SiGa (F-43m) | PBE | enthalpy of formation: 0.34 eV per atom
AlGa₂BN₄ (Cm) | rVV10 | enthalpy of formation: -0.40 eV per atom
Mo3Ag (P2/m) | LDA | enthalpy of formation: 0.35 eV per atom
Ga3ScO6 (R3) | revPBE | enthalpy of formation: -2.07 eV per atom